Task: estimate the r2SCAN result for Zr8O15H2 (Pmm2).
Answer: theoretical band gap 2.45 eV

Q: What does r2SCAN+rVV10 give for Ag2Te2Se (R-3m)?
A: The theoretical band gap is 0.00 eV.

Q: What does HSE06 give for Al2Si34C35O (Pm)?
A: The theoretical band gap is 2.00 eV.

Task: estimate the HSE06 result for Gd8Ta7WO32 (C2).
Answer: theoretical band gap 2.08 eV

Task: estimate the HSE06 result for Cd3Al2Sn3As8 (P-42m).
Answer: theoretical band gap 0.61 eV

Task: estimate the HSE06 result for K3LiSi4 (P213).
Answer: theoretical band gap 2.24 eV

Task: estimate the r2SCAN result for AgScZrTiTe6 (P1).
Answer: theoretical band gap 0.00 eV

Q: What does r2SCAN+rVV10 give for Cu3As (P63cm)?
A: The theoretical band gap is 0.00 eV.